- Nb3Zn (space group P4/nmm): r2SCAN mass density 8.29 g/cc, decomposition energy ΔEd (compound minus competing phases) 126 meV per atom, cohesive energy of the solid 5.16 eV per atom, electronic density of states at the Fermi level N(EF) 0.73 per eV per atom
- Cu7Ga8 (space group Pm-3m): r2SCAN mass density 7.95 g/cc, cohesive energy of the solid 3.31 eV per atom, electronic density of states at the Fermi level N(EF) 0.276 per eV per atom
- MgNb8Ge4C6 (space group P2/m): r2SCAN mass density 6.74 g/cc, cohesive energy of the solid 6.50 eV per atom, electronic density of states at the Fermi level N(EF) 0.364 per eV per atom
- BaCu7HgIn7O16 (space group C2/m): HSE06 mass density 6.57 g/cc
- Fe3GaSi2 (space group P6/mmm): r2SCAN mass density 6.01 g/cc, decomposition energy ΔEd (compound minus competing phases) 15 meV per atom, cohesive energy of the solid 4.57 eV per atom, electronic density of states at the Fermi level N(EF) 0.26 per eV per atom
- Y6RhSe5 (space group C2/m): r2SCAN mass density 5.85 g/cc, decomposition energy ΔEd (compound minus competing phases) -34 meV per atom, cohesive energy of the solid 5.42 eV per atom, electronic density of states at the Fermi level N(EF) 0.57 per eV per atom
- NiPt2 (space group P-3m1): r2SCAN mass density 17.56 g/cc, decomposition energy ΔEd (compound minus competing phases) 38 meV per atom, cohesive energy of the solid 5.44 eV per atom, electronic density of states at the Fermi level N(EF) 0.65 per eV per atom
- Zr5Pb4 (space group P6_3/mcm): r2SCAN mass density 10.15 g/cc, decomposition energy ΔEd (compound minus competing phases) -25 meV per atom, cohesive energy of the solid 4.80 eV per atom, electronic density of states at the Fermi level N(EF) 0.49 per eV per atom